Calculated properties

* α-cristobalite SiO2(101) with 4.9 single silanols per nm², band of the Si-O stretch of OH bonded to Si (mixed with the motion of the slab's own bonds; the lower in wavenumber of 2 such; one mode per cell) at the reacting site after the step O-H* + Hf(MeCp)2Me(OMe) → O-Hf(MeCp)2(OMe)* + CH4, 1.6 nm² cell: rev-vdW-DF2 (remark: the product may have lower forms) mean internuclear distance r of the bonds taking part in the stretch 1.635 Å
* Cl-covered Si(001)-2×1, band of the Si-Cl stretch of Cl bonded to Si (mixed with the Si-Si stretch of Si bonded to three Cl and Si; one mode per cell) at the reacting site after the step SiCl2(g) + Cl* → SiCl3* (at a surface Si atom), 2.4 nm² cell: PBEsol (remark: the product may have lower forms) mean internuclear distance r of the bonds taking part in the stretch 2.051 Å